Calculated properties

SmSbTe in #129 by r2SCAN+rVV10 → states at the Fermi level 0.19 per eV per atom